Calculated properties

bromine-doped ZnTe (F-43m) with a dopant concentration of 2.8×10²⁰ atoms/cm³ (1.56% of the tellurium replaced), regular array of uncharged dopant atoms, r2SCAN+rVV10-optimized cell of the undoped host, spin-orbit effects omitted / DFT-r2SCAN (remark: not checked against measurements) / EF − EC (rigid-band approximation, undoped host at the same electron concentration) 0.485 eV / rigid-band density of states at the Fermi level of the undoped host at the same electron concentration 2.6e+21 per eV per cm³